First-principles data

RPBE-D3//r2SCAN+rVV10 run on Hf(OEt)4 adsorbed on amorphous Si3N4 with 4.3 NH2 and 4.3 NH per nm², coverage 0.43 per nm², intact (remark: not checked against measurements; one small patch, and a learned potential made the glass; counts from the monomer, though the vapour can be largely dimers; the surface is metastable, as it has a lower form) finished: electronic adsorption energy ΔE_ads, exothermic negative = -1.91 eV
HSE06-D3//r2SCAN+rVV10 run on EtI adsorbed on 4H-SiC(0001), with one OH on each top Si atom, coverage 1.02 per nm², intact (remark: not checked against measurements; an idealized termination) finished: electronic adsorption energy ΔE_ads, exothermic negative = -0.41 eV
rev-vdW-DF2 run on H2S on TiN(111) capped by 1 ML F in the N lattice sites of the next layer, non-dissociative adsorption, θ = 1.08 nm⁻² (remark: not checked against measurements; an idealized termination) finished: electronic adsorption energy ΔE_ads, exothermic negative = -0.13 eV
RPBE-D3//r2SCAN+rVV10 run on tBuNH2 adsorbed on hydroxylated anatase TiO2(001), with 4.7 terminal OH per nm², coverage 0.78 per nm², intact (remark: not checked against measurements; the real surface's reconstruction is left out; at best metastable, as a reacted form is lower in r2SCAN+rVV10) finished: electronic adsorption energy ΔE_ads, exothermic negative = -1.09 eV
r2SCAN+rVV10//rev-vdW-DF2 run on MoF6 adsorbed on Si-terminated Mo3Si(110) (remark: the same calculation in rev-vdW-DF2 missed its lab check) finished: adsorbate binding energy (negative = attractive) = -2.59 eV, ΔEf (vs. Mo(s), HF(g), H2(g)) = -4.13 eV
ωB97M-V//r2SCAN+rVV10 run on tricarbonyl(1,3-cyclohexadiene)ruthenium adsorbed on amorphous SiO2 with 4.1 F per nm², non-dissociative adsorption, θ = 0.69 nm⁻² (remark: not checked against measurements; one small patch, and a learned potential made the glass; the surface is metastable, as it has a lower form) finished: electronic adsorption energy ΔE_ads, exothermic negative = -0.81 eV
rev-vdW-DF2//r2SCAN+rVV10 run on aniline adsorbed on Si(100)-(2×1), with one NH2 and one H on each dimer, and every NH2 on the same side of the row, non-dissociative adsorption, θ = 0.85 nm⁻² (remark: not checked against measurements) finished: electronic adsorption energy ΔE_ads, exothermic negative = -0.63 eV
RPBE-D3//r2SCAN+rVV10 run on GeH4(ads) on freestanding ML-WSe2, non-dissociative adsorption, θ = 0.66 nm⁻² (remark: not checked against measurements) finished: electronic adsorption energy ΔE_ads, exothermic negative = -0.25 eV
r2SCAN+rVV10//rev-vdW-DF2 run on RuOF/Ru(0001) adsorption system (remark: the same calculation in rev-vdW-DF2 missed its lab check; may be bound too weakly, as this method favours another spin) finished: adsorbate binding energy (negative = attractive) = -5.29 eV, formation energy ΔEf with respect to solid ruthenium and gaseous HF, H2O and H2 = 0.35 eV
r2SCAN+rVV10//rev-vdW-DF2 run on atomic Cl adsorbed on Mo/Si-terminated tetragonal MoSi2(110) (remark: the same calculation in rev-vdW-DF2 missed its lab check) finished: adsorbate binding energy (negative = attractive) = -3.75 eV, E_form using HCl gas and H2 gas as references = -1.48 eV
rev-vdW-DF2//r2SCAN+rVV10 run on HCl on fluorinated monoclinic HfO2(-111) with 18.3 F/nm², non-dissociative adsorption, θ = 0.76 nm⁻² (remark: not checked against measurements; the surface is metastable, as it has a lower form; a bond of the surface opens) finished: electronic adsorption energy ΔE_ads, exothermic negative = -0.28 eV
RPBE-D3//r2SCAN+rVV10 run on CH3 adsorbate on a hydroxylated α-Al2O3(0001) surface with a bridging OH coverage of 15.3 per nm², non-dissociative adsorption, θ = 0.73 nm⁻² (remark: not checked against measurements) finished: electronic adsorption energy ΔE_ads, exothermic negative = -0.25 eV
rev-vdW-DF2//r2SCAN+rVV10 run on CoCp2 adsorbed on hydroxylated hexagonal La2O3(0001), with 10.0 OH per nm², non-dissociative adsorption, θ = 0.83 nm⁻² (remark: not checked against measurements; one of several forms of this termination; the surface is metastable, as it has a lower form) finished: electronic adsorption energy ΔE_ads, exothermic negative = -0.61 eV
r2SCAN+rVV10 run on AlMe2(OiPr) adsorbed on Ge(100)-(2×1), with one H on each dimer atom, non-dissociative adsorption, θ = 0.78 nm⁻² (remark: not checked against measurements; counts from the monomer, though the vapour can be largely dimers; at best metastable, as a reacted form is lower in r2SCAN+rVV10) finished: electronic adsorption energy ΔE_ads, exothermic negative = -0.62 eV
rev-vdW-DF2 run on NH3/NiSi(010), clean surface, Pnma setting (b shortest), non-dissociative adsorption, θ = 0.89 nm⁻² (remark: not checked against measurements; the thin slab distorts; the surface is metastable, as it has a lower form) finished: electronic adsorption energy ΔE_ads, exothermic negative = -1.13 eV
vdW-DF2 run on atomic F adsorbed on bare WC(0001), ending in W, 1.14 adsorbates per nm² (remark: the same calculation in r2SCAN+rVV10 missed its lab check) finished: electronic adsorption energy ΔE_ads, exothermic negative = -4.98 eV, E(adsorbate/surface) − E(surface) − ½E(F2) = -4.07 eV
vdW-DF2 run on N2(ads) on clean Rh(111), non-dissociative adsorption, θ = 1.01 nm⁻² (remark: the same calculation in r2SCAN+rVV10 missed its lab check) finished: electronic adsorption energy ΔE_ads, exothermic negative = -0.39 eV
RPBE//rev-vdW-DF2 run on cyclic adsorbate cyclo[CH(CH2CH3)CH2CH2CH2CH2] on a Mo(110) slab (remark: the same calculation in rev-vdW-DF2 missed its lab check) finished: adsorbate binding energy (negative = attractive) = 0.42 eV, E_form using CH4 gas and H2 gas as references = 6.09 eV
HSE06-D3//r2SCAN+rVV10 run on AlEt3 adsorbed on hydroxylated wurtzite ZnO(10-10), with 3.0 terminal OH, 3.0 bridging OH and 3.0 H2O per nm², non-dissociative adsorption, θ = 0.75 nm⁻² (remark: not checked against measurements; counts from the monomer, though the vapour can be largely dimers; a bond of the surface opens) finished: electronic adsorption energy ΔE_ads, exothermic negative = -1.82 eV
r2SCAN+rVV10 run on SF6(ads) on clean W(110), non-dissociative adsorption, θ = 0.88 nm⁻² (remark: this method missed its lab check; at best metastable, as a reacted form is lower in r2SCAN+rVV10) finished: electronic adsorption energy ΔE_ads, exothermic negative = -0.28 eV
r2SCAN+rVV10//rev-vdW-DF2 run on CH3CCC(CH3)O adsorbed on the Co/Si-terminated CoSi2(110) surface (remark: the same calculation in rev-vdW-DF2 missed its lab check) finished: adsorbate binding energy (negative = attractive) = -3.43 eV, ΔE_form with CH4, H2O and H2 gases as the energy reference = 4.87 eV
rev-vdW-DF2//r2SCAN+rVV10 run on AlEt3 adsorbed on hydroxylated monoclinic ZrO2(-111), with 4.5 bridging OH per nm², non-dissociative adsorption, θ = 0.75 nm⁻² (remark: not checked against measurements; counts from the monomer, though the vapour can be largely dimers; a bond of the surface opens) finished: electronic adsorption energy ΔE_ads, exothermic negative = -1.86 eV
rev-vdW-DF2 run on MoF6 adsorbed on bare RuAl(110), coverage 1.00 per nm², intact (remark: the same calculation in r2SCAN+rVV10 missed its lab check; partly dissociated, with a bond stretched by over 18%; at best metastable, as a reacted form is lower in r2SCAN+rVV10) finished: electronic adsorption energy ΔE_ads, exothermic negative = -2.78 eV
rev-vdW-DF2 run on Al(C2H5)3 adsorbed on Al-terminated θ-CuAl2(001) (remark: this method missed its lab check) finished: adsorbate binding energy (negative = attractive) = -1.23 eV, ΔEf (vs. Al(s), CH4(g), H2(g)) = 3.18 eV